Simulation summary

r2SCAN+rVV10 predicts that the Cl_{Se} defect in chalcopyrite CuBSe₂ in I-42d (1 in every 16 substituted) has a ΔE_sub of 0.85 eV.
WC predicts that the Au_{Ag} defect in Mo₇Ag in C2/m (1 in every 4 substituted) (remark: doubtful: it includes the strain energy of another functional's geometry) has a ΔE_sub of -0.64 eV.
DFT-HSE06 gives As substituting for S (site 5 of 6) in Cd2ZnS3 in Cm (1 in 18) (remark: doubtful: the cell isn't fully relaxed) a computed widest gap in the density of states around EF of 1.100 eV, a computed energy gap between occupied and unoccupied states of 0.815 eV, a net μ_spin per cell of 1 μB and a largest local spin magnetic moment μ_spin of 0.357 μB.
DFT-r2SCAN predicts that the neutral V_{Ni} defect (next to 8 Co, 2 Cu and 2 Ni) in Co₆Ni₃Cu in Amm2 (30-site supercell) has a mean outward displacement of first-shell atoms from the defect site of -0.025 Å and a maximum atomic displacement in the host lattice of 0.065 Å.
DFT-PBEsol predicts that the (1 0 0) facet of LaBS₃ in P2₁/m (film 15.1 angstroms in thickness) has a surface energy σ of 0.26 J m⁻².
HSE06+D3(BJ) gives Se substituting for Br in Y2O2BrI in P4mm (1 in 4) a ΔE_sub of 2.58 eV.
PET-OMat-S (machine-learned potential) gives Rb₂Na₃Br₅ in C2/m a formation enthalpy of -1.75 eV per atom.
DFT-HSE06 predicts that Ca4LaY3Ir4Zn4 in C2 has a formation enthalpy of -0.50 eV per atom.